DFT results

Formula & Case & Theory & Remark & Result \\
\hline
α-cristobalite SiO2(101) with 4.9 single silanols per nm² & etch step (*CH2)(*O)2SiF + CH3F(g) → (*O)2SiF2 + *CH2(CH3) (CH3F breaking the Si-C back bond; CH2 in place of one of the site's O neighbours), 1.63 nm² cell & RPBE//r²SCAN+rVV10 & r2SCAN+rVV10 missed its lab check on barriers & activation barrier relative to the adsorbed state 3.46 eV; TS energy relative to separated reactants 3.41 eV \\
Si(111) with one H bonded to every outermost Si atom & etch step (*Si)GeI3 + HCl(g) → *SiH + GeI3Cl(g) (HCl breaking the last Ge-Si back bond), 1.15 nm² supercell & HSE06-D3(BJ)//r²SCAN+rVV10 with a CCSD(T) cluster correction & r2SCAN+rVV10 missed its lab check on barriers; a lower path may exist & activation barrier relative to the adsorbed state 2.88 eV; TS energy relative to separated reactants 2.65 eV; Ea,rev (from the adsorbed products) 2.59 eV; overall activation barrier including product desorption (maximum energy increase from any state to a subsequent one) 2.88 eV \\
F/NH-terminated β-Si3N4(0001) (6.0 F/nm², 6.0 NH/nm²) & etch step (*N)2(*NH)SiF + HF(g) + HF(g) → (*N)2SiF2···*NH2 + HF(g) (HF adding across the Si-N back bond (to *NH), with a second HF as the proton's relay), cell area 1.50 nm² & HSE06-D3(BJ)//r²SCAN+rVV10 with a CCSD(T) cluster correction & r2SCAN+rVV10 missed its lab check on barriers; a lower path may exist & activation barrier relative to the adsorbed reactants 1.29 eV; barrier height relative to the separated reactants 0.68 eV; reverse barrier height measured from the adsorbed product state 0.63 eV \\